Simulation summary

- loss of H⁺ from the neutral complex [Ta(C3H2O4)(C3H3O4)(OH)2(H2O)] to give [Ta(C3H2O4)(C3H3O4)(OH)3]⁻ in water, ligand, in any protonation state: malonate: ωB97M-V/SMD//B3LYP-D4 with 12 explicit outer waters (remark: this method missed its lab check; the method's mean absolute error on like measurements is 1.6 log units) ionisation constant pKa at 25 °C -1.6, standard-state reaction Gibbs free energy (25 °C) -9.1 kJ mol⁻¹
- dissociation equilibrium [Hg(C2H7NO)(H2O)3]²⁺ ⇄ H⁺ + [Hg(C2H7NO)(OH)]⁺ + 2 H2O in aqueous medium, ligand, in any protonation state: ethanolamine: PBE0-D3(BJ)/SMD//B3LYP-D4 with 12 explicit outer waters (remark: the same calculation in ωB97M-V/SMD missed its lab check; the method's mean absolute error on like measurements is 2.2 log units) ionisation constant pKa at 25 °C 0.7
- ionization of [Fe(C2H8N2)(H2O)4]²⁺ in water to H⁺ and the conjugate base [Fe(C2H8N2)(OH)(H2O)3]⁺, ligand, in any protonation state: ethylenediamine: r2SCAN-D4/SMD//B3LYP-D4 with 12 explicit outer waters (remark: the same calculation in ωB97M-V/SMD missed its lab check; the method's mean absolute error on like measurements is 2.6 log units) ionisation constant pKa at 25 °C 5.5
- dissociation step [Pb(H3SiO4)(H2O)3]⁺ = [Pb(H3SiO4)(OH)(H2O)2] + H⁺ (aqueous), ligand, in any protonation state: silicate: ωB97M-V/SMD//B3LYP-D4 with 12 explicit outer waters (remark: this method missed its lab check; the method's mean absolute error on like measurements is 1.6 log units) ionisation constant pKa at 25 °C 7.5, standard-state reaction Gibbs free energy (25 °C) 42.6 kJ mol⁻¹
- ionization of [Co(NO3)(H2O)5]²⁺ in water to H⁺ and the conjugate base [Co(NO3)(OH)(H2O)4]⁺, ligand, in any protonation state: nitrate: ωB97M-V/SMD//B3LYP-D4 with no outer waters and a literature proton hydration energy (remark: this method missed its lab check; the method's mean absolute error on like measurements is 4.1 log units; a closed shell was kept, though an open one is lower) ionisation constant pKa at 25 °C -3.8, standard-state reaction Gibbs free energy (25 °C) -21.8 kJ mol⁻¹
- the aqueous equilibrium [Mn(H3SiO4)(H2O)5]⁺ ⇌ [Mn(H3SiO4)(OH)(H2O)4] + H⁺, ligand, in any protonation state: silicate: PBE0-D3(BJ)/SMD//B3LYP-D4 with no outer waters and a literature proton hydration energy (remark: the same calculation in ωB97M-V/SMD missed its lab check; the method's mean absolute error on like measurements is 4.1 log units) ionisation constant pKa at 25 °C 12.2
- loss of H⁺ from the neutral complex [Zn(C2H6O7P2)(H2O)4] to give [Zn(C2H5O7P2)(H2O)4]⁻ in water, ligand, in any protonation state: 1-hydroxyethane-1,1-diphosphonate: r2SCAN-D4/SMD//B3LYP-D4 with no outer waters and a literature proton hydration energy (remark: the same calculation in ωB97M-V/SMD missed its lab check; the method's mean absolute error on like measurements is 4.0 log units) ionisation constant pKa at 25 °C 6.0
- reaction [In(C2H3N3)2(H2O)4]³⁺ ⇌ [In(C2H3N3)2(OH)(H2O)3]²⁺ + H⁺ in aqueous solution, ligand, in any protonation state: 1,2,4-triazole: ωB97M-V/SMD//B3LYP-D4 with 12 explicit outer waters (remark: this method missed its lab check; the method's mean absolute error on like measurements is 1.6 log units) ionisation constant pKa at 25 °C 3.8, standard-state reaction Gibbs free energy (25 °C) 21.7 kJ mol⁻¹
- dissociation step [Pb(C3H3O4)(H2O)3]⁺ = [Pb(C3H2O4)(H2O)3] + H⁺ (aqueous), ligand, in any protonation state: malonate: ωB97M-V/SMD//B3LYP-D4 with no outer waters and a literature proton hydration energy (remark: this method missed its lab check; the method's mean absolute error on like measurements is 4.1 log units) ionisation constant pKa at 25 °C 3.0, standard-state reaction Gibbs free energy (25 °C) 16.8 kJ mol⁻¹
- aqueous equilibrium [MoO2(HPO4)(OH)(H2O)2]⁻ ⇌ [MoO3(HPO4)]²⁻ + 2 H2O + H⁺, ligand, in any protonation state: phosphate: r2SCAN-D4/SMD//B3LYP-D4 with 12 explicit outer waters (remark: the same calculation in ωB97M-V/SMD missed its lab check; the method's mean absolute error on like measurements is 2.6 log units) ionisation constant pKa at 25 °C 1.7
- dissociation step [Fe(NO3)(H2O)5]⁺ = [Fe(NO3)(OH)(H2O)4] + H⁺ (aqueous), ligand, in any protonation state: nitrate: r2SCAN-D4/SMD//B3LYP-D4 with 12 explicit outer waters (remark: the same calculation in ωB97M-V/SMD missed its lab check; the method's mean absolute error on like measurements is 2.6 log units) ionisation constant pKa at 25 °C 2.6
- loss of H⁺ from the neutral complex [Mn(C2H6O7P2)(H2O)4] to give [Mn(C2H5O7P2)(H2O)4]⁻ in water, ligand, in any protonation state: 1-hydroxyethane-1,1-diphosphonate: PBE0-D3(BJ)/SMD//B3LYP-D4 with no outer waters and a literature proton hydration energy (remark: the same calculation in ωB97M-V/SMD missed its lab check; the method's mean absolute error on like measurements is 4.1 log units) ionisation constant pKa at 25 °C 8.7
- ionization equilibrium [As(C4H3O6)(OH)3]⁻ ⇌ H⁺ + [As(C4H2O6)(OH)3]²⁻ in water, ligand, in any protonation state: L-tartrate: r2SCAN-D4/SMD//B3LYP-D4 with no outer waters and a literature proton hydration energy (remark: the same calculation in ωB97M-V/SMD missed its lab check; the method's mean absolute error on like measurements is 4.0 log units) ionisation constant pKa at 25 °C 5.4
- aqueous-phase deprotonation [Co(C2HO4)(H2O)5]²⁺ → [Co(C2O4)(H2O)4]⁺ + H⁺ + H2O, ligand, in any protonation state: oxalate: PBE0-D3(BJ)/SMD//B3LYP-D4 with no outer waters and a literature proton hydration energy (remark: the same calculation in ωB97M-V/SMD missed its lab check; the method's mean absolute error on like measurements is 4.1 log units) ionisation constant pKa at 25 °C -10.9
- loss of H⁺ from the neutral complex [Ge(C2O4)2(H2O)2] to give [Ge(C2O4)2(OH)(H2O)]⁻ in water, ligand, in any protonation state: oxalate: PBE0-D3(BJ)/SMD//B3LYP-D4 with no outer waters and a literature proton hydration energy (remark: the same calculation in ωB97M-V/SMD missed its lab check; the method's mean absolute error on like measurements is 4.1 log units) ionisation constant pKa at 25 °C -7.7
- the aqueous equilibrium [LaF2(H2O)6]⁺ ⇌ [LaF2(OH)(H2O)4] + H2O + H⁺: PBE0-D3(BJ)/SMD//B3LYP-D4 with 12 explicit outer waters (remark: the same calculation in ωB97M-V/SMD missed its lab check; the method's mean absolute error on like measurements is 2.2 log units) ionisation constant pKa at 25 °C 10.1